Calculated properties

the reaction Ni(tmeda)Cl2* → Ni(tmeda)Cl* + Cl* on Ni/Si-terminated NiSi(111) precovered with 5.2 CH3 per nm², 1.54 nm² cell, tmeda: tetramethylethylenediamine | harmonic transition-state theory on RPBE//rev-vdW-DF2 (remark: DFT didn't follow the whole path; may be too fast, as any rise to the separated fragments isn't counted; may be bound too weakly, as this method favours another spin) | log10 of the reaction probability per collision from the gas (300 °C, if the layer doesn't block it): -24.3
pristine In0.5Ga0.5As(110), recoil ejection of Ga from the surface, kick along the outward normal to the Ga atom, which has 3 Ga-As bonds to the surface and lies 0.84 Å below the highest atom, 1.46 nm² cell at 0 K, one trajectory after a recoil of 6.373 eV | r2SCAN molecular dynamics | force pulling the Ga back (at 113.87 fs): 1.06 eV/Å | force pulling the Ga back (at 139.46 fs): 0.87 eV/Å | force pulling the Ga back (at 169.72 fs): 0.49 eV/Å | force pulling the Ga back (at 198.54 fs): 0.29 eV/Å
hafnium (P6_3/mmc), interstitial chlorine atom, most stable site, Cl next to 6 Hf, Cl taken from Cl2 gas | PBEsol on rescaled r2SCAN geometries (remark: not checked against measurements) | solution energy (without zero-point energy): -0.74 eV | solution energy (with zero-point energy from r2SCAN): -0.69 eV
gaseous GeH3(NEtMe), name: (ethylmethylamino)germane | binary-encounter-Bethe (BEB) theory on Hartree-Fock orbitals with an ωB97M-V threshold (remark: this method missed its lab check) | peak total electron-impact ionization cross section: 14.8 Å²